CdZnMgO3 in Cm, monoclinic / GGA-PBEsol / average electron effective mass 0.17 m_0
Al2Bi2Cu2S3Cl8 in P6_3/m, hexagonal, free-standing 2D crystal, 1L nanosheet / PBE+D3(BJ) / average electron effective mass 0.58 m_0
BiSbTeSe2 in R3m, rhombohedral / PBE+D3(BJ) / average electron effective mass 0.18 m_0
ordered Sc0.6In0.2Ga0.2N in R3m, rhombohedral / LDA / average electron effective mass 0.52 m_0
ordered Sn0.5Ge0.5Se2 in C2/m, monoclinic / r2SCAN+rVV10 (remark: doubtful: the gap is so narrow that the bands may be inverted) / average electron effective mass 0.26 m_0
ordered Sc0.5Al0.25In0.25N in Cmmm, orthorhombic / optB88-vdW / average electron effective mass 0.27 m_0
GeSb2Se4 in R3m / r2SCAN+rVV10 (remark: doubtful) / average electron effective mass 0.18 m_0
AuAg2Rb3C6N6 in P-1, triclinic / GGA-PBE / average electron effective mass 0.87 m_0